Calculated properties

According to TASK, a vacant Si site near the SiO₂/4H-SiC interface, SiO₂ on both polar faces (interface 1 (SiO₂ on the silicon face, (0001), of 4H-SiC), 0.7 Å into the 4H-SiC) (remark: one site in one model; a metastable level in HSE06; the defect moves or rebonds away from this site; includes a wider rearrangement of the stack; its rebonding leaves an atom further out short of a bond; a broken-symmetry spin state; the same calculation in HSE06 missed its lab check) has a (0/-1) charge transition level above the VBM of 4H-SiC of 1.40 eV. According to r2SCAN, interstitially incorporated C close to where the Al₂O₃ film meets the 4H-SiC(0001) substrate (1.1 Å into amorphous Al₂O₃ from interface 1 (Si face, (0001), of 4H-SiC), bonded to 1 Al + 2 O at charge +2 and to 3 Al + 1 O at charge -2) (remark: one site in one model; includes a wider rearrangement of the stack; the defect moves or rebonds away from this site; not converged with the cell's size; its depth differs with its charge; the same calculation in HSE06 missed its lab check) has a (0/-2) charge transition level above the VBM of 4H-SiC of 1.88 eV.